Simulation summary

isolated neutral La–Pb diatomic system, lowest electronic state found | scalar-relativistic r2SCAN | energy of the next electron configuration found above the lowest (1 Å apart): 0.12 eV | energy of the next electron configuration found above the lowest (1.1 Å apart): 0.44 eV | energy of the next electron configuration found above the lowest (1.2 Å apart): 0.04 eV | energy of the next electron configuration found above the lowest (1.3 Å apart): 0.57 eV | energy of the next electron configuration found above the lowest (1.4 Å apart): 0.71 eV | energy of the next electron configuration found above the lowest (1.5 Å apart): 0.62 eV